First-principles data

According to r²SCAN+rVV10, monolayer-H-terminated 4H-SiC(000-1), one H per surface C atom, after adsorbing 2.0 HF per nm² (0.98 nm² cell) (remark: a rebuilt layer, which a real surface needn't reach; on the hexagonally stacked one of this polytype's two terraces) has a mean Bader charge before the modification (surface Si bonded to 1 F of the added atoms) of 2.91 e, a mean Bader charge after the modification (surface Si bonded to 1 F of the added atoms) of 3.01 e, a mean length of the intact back bonds to C before the modification (surface Si bonded to 1 F of the added atoms) of 1.873 Å and a mean length of the intact back bonds to C after the modification (surface Si bonded to 1 F of the added atoms) of 1.882 Å.